Calculated properties

amorphous Si2N2O with 1.7 NH2, 3.4 OH and 3.4 NH per nm², reaction O-H* + Ge2H6 → O-GeH3* + GeH4, 1.18 nm² cell; ωB97M-V//r2SCAN+rVV10 with a CCSD(T) cluster correction (remark: not checked against measurements; its edge-sharing tetrahedra may be unusually reactive; one patch of a glass that a learned potential made; the slab has a lower form); reaction energy (from the separated reactants to the adsorbed products) -0.40 eV; reaction energy (from the separated reactants to the separated products) -0.08 eV; desorption energy of the gaseous product 0.32 eV
MoO(C6H6) adsorbed on the Mo(321) surface; r2SCAN+rVV10//rev-vdW-DF2 (remark: the same calculation in rev-vdW-DF2 missed its lab check); formation energy (against Mo(s), CH4(g), H2O(g) and H2(g)) 2.67 eV
w-Al0.83Sc0.17N with mutually compensating cation and nitrogen vacancies (2.08% and 2.08% of the respective sublattices), zero stress, single Al39Sc8N47 SQS, monodomain state; r2SCAN+rVV10; clamped-ion piezoelectric constant e33 -0.43 C/m²; internal-strain part of the piezoelectric constant e33 2.50 C/m²; clamped-ion elastic constant C33 397 GPa
baddeleyite-type HfO2, B interstitial, total magnetic moment 0 μB for q = +3 and 1 μB for q = +2, metastable configuration at q = +2; HISS + one-dimensional multiphonon theory with HSE06 coupling (remark: one charge is never the lowest (negative U); from an extrapolated curve; near or past the s-wave limit, so it only shows fast capture; such values missed their lab check badly, and real capture can be far faster); direct multiphonon capture cross-section at 300 K (electron capture at charge +3) 1.4e-12 cm²
the gas-phase dissociative ionization e⁻ + SiCl2(NH2) → SiCl(NH2)⁺ + Cl + 2 e⁻; ωB97M-V//ωB97X-D3(BJ) (remark: not checked against measurements); thermochemical threshold energy at 0 K 11.60 eV
one Kr atom on free-standing graphene with a six-atom hole (one ring) whose 6 rim atoms each carry one H; transition-state theory on r2SCAN+rVV10 (remark: not checked against measurements; rough, by a factor of ten or more; no tunnelling); log10 of the rate of crossing the barrier through the sheet in s⁻¹ (per opening, from the gas at 1 bar, 25 °C) -44.7; log10 of the prefactor for crossing the barrier through the sheet in s⁻¹ (per opening, from the gas at 1 bar, 25 °C) 5.4; log10 of the rate of crossing the barrier through the sheet in s⁻¹ (per opening, from the gas at 1 bar, 400 °C) -16.6; log10 of the prefactor for crossing the barrier through the sheet in s⁻¹ (per opening, from the gas at 1 bar, 400 °C) 5.6
coherent epitaxial film of Al0.5Ga0.5N on the (0001) surface of GaN, mean line of the regular Ga atoms inside the GaN in a stack; r2SCAN ΔSCF on HSE06 geometries (remark: one small model of the interface; the alloy is an ordered stand-in); difference of the Ga 2p binding energy from that of gaseous GaCl3 (the solid's counted from the valence band maximum of GaN, and the gas's from the vacuum level) -10.55 eV
bare W(110), imidazole adsorbed, 1.13 nm² cell, gas at 10 Pa; transition-state theory on r2SCAN+rVV10; log10 of the equilibrium fractional coverage by the intact molecule, ignoring reactions (250 °C) 0.0
4H-SiC (P63mc, hexagonal), B interstitial, ground-state structure at each charge state q; r2SCAN (remark: not checked against measurements); relaxation volume (charge +1, Fermi level at the valence band top) 2.9 Å³; relaxation volume (charge +1, Fermi level at the conduction band bottom) 3.3 Å³; slope of the formation energy with tensile biaxial strain in the (001) plane (charge +1, Fermi level at the valence band top) -14 meV/%; slope of the formation energy with tensile strain under uniaxial stress along [100] (charge +1, Fermi level at the valence band top) -6 meV/%
the gas-phase ion-pair formation e⁻ + SbFBr2 → SbBr2⁺ + F⁻ + e⁻; B2GP-PLYP-D3(BJ)//ωB97X-D3(BJ) (remark: not checked against measurements); thermochemical threshold energy at 0 K 9.19 eV
BH on Ru(10-15), periodic surface cell of 1.35 square nanometres; rev-vdW-DF2; mean formation energy per adsorbate (0.7 per nm², against BH3(g) and H2(g)) -2.27 eV; mean formation energy per adsorbate (3.0 per nm², against BH3(g) and H2(g)) -2.21 eV; mean formation energy per adsorbate (5.9 per nm², against BH3(g) and H2(g)) -2.14 eV; mean formation energy per adsorbate (11.8 per nm², against BH3(g) and H2(g)) -1.98 eV; mean formation energy per adsorbate (14.8 per nm², against BH3(g) and H2(g)) -1.93 eV; mean formation energy per adsorbate (17.7 per nm², against BH3(g) and H2(g)) -1.86 eV
O-site N dopant in amorphous InGaZnO (In/Ga/Zn = 1/1/2), for EF at the conduction band minimum and ½N2 and ½O2 reservoirs, at the oxygen site formerly bound to gallium at 1.79 and 1.85 Å and zinc at 1.94 Å; HSE06 (relaxed in HSE06) (remark: a learned potential made the glass; not checked against measurements, and a related check on crystals missed; one site in one model); formation energy (charge +1) 5.34 eV; formation energy (charge 0) 4.65 eV; formation energy (charge -1) 3.50 eV
β-Si3N4(0001) with 6.0 Cl and 6.0 NH per nm², recoil ejection of H from the surface, H atom 1.01 Å below the topmost atom, with 1 H-N bond to the surface, 5.4 eV recoil along the outward surface normal, 1.50 nm² cell, 0 K, single trajectory; r2SCAN molecular dynamics; rise of the H (at 1.81 fs) 0.53 Å; rise of the H (at 4.44 fs) 1.04 Å; rise of the H (at 10.61 fs) 1.55 Å; rise of the H (at 20.3 fs) 2.03 Å; rise of the H (at 28.58 fs) 2.52 Å; rise of the H (at 36.31 fs) 3.05 Å
cubic Ni2TiIn (Fm-3m, cubic), r²SCAN geometry; r2SCAN + Boltzmann transport with a constant relaxation time (remark: this method missed its lab check on Hall coefficients for a constant mean free path; the lattice has imaginary phonons at 295 K in one or more functionals; the mean Hall coefficient's sign depends on the scattering that is assumed); ordinary weak-field Hall coefficient at 295 K (negative if electron-like) 0.419 ×10⁻¹⁰ m³/C
a-SiO2 with 4.1 surface OH sites per nm², etch step (*O)3Si(OH) + H3PO4(g) → (*O)2Si(OH)(OPO(OH)2) + *OH (H3PO4 breaking the Si-O back bond), scission of the 1.65 Å bond at the Si with starting Si-O bonds of 1.59, 1.62, 1.64 and 1.65 Å, in-plane cell area 1.45 nm²; r2SCAN+rVV10 (remark: one patch of a glass that a learned potential made; one site of one small amorphous model; the surface is metastable, as it has a lower form); length of the new Si-O bond in the product 1.65 Å; length of the new O-H bond in the product 0.99 Å
melt-quenched amorphous InGaZnO4 (quench rate 3 K/ps), O atom (of a hydroxyl; neighbours Zn at 2.13 Å (which has 5 O), In at 2.21 Å (5 O), In at 2.49 Å (6 O); H at 0.970 Å; 0.97 Å from the defect) at interstitial H (charge +1; as a hydroxyl; nearest metals Zn at 2.4 Å, Zn at 2.5 Å, In at 2.6 Å, In at 2.8 Å and Ga at 3.3 Å); r2SCAN (remark: not checked against measurements; a learned potential made the glass; without the cell's charged background, about 0.2 eV higher per unit of positive charge; with the core hole its sign may differ); initial-state O 1s binding-energy shift (relative to its element's mean in the defect-free film) 1.04 eV; initial-state O 1s binding-energy shift (relative to the same atom without the defect) 1.46 eV